1. ordered Cd0.8Hg0.2S in No. 44, +1% (001) biaxial strain: GGA-PBEsol a 4.171 Å, b-axis length 20.83 Å, c-axis lattice parameter 5.742 Å, calculated density 5.396 g/cm3, average nearest-neighbour interatomic distance 2.528 Å, minimum first-shell coordination distance d_min of S 2.524 Å [expt.: unstrained Cd0.8Hg0.2S (phase not stated): density = 5.492 g/cm³ (orthorhombic, calculated from X-ray cell)]